Calculated properties

| Compound | Symmetry | Theory | Nearest-neighbour bond length d(Rh–Ga) [angstrom] | Nearest-neighbour bond length d(Ba–Ga) [angstrom] |
|---|---|---|---|---|
| hexagonal Ga2Rh3Ba | No. 191 | DFT (r2SCAN) | 2.52 | 3.36 |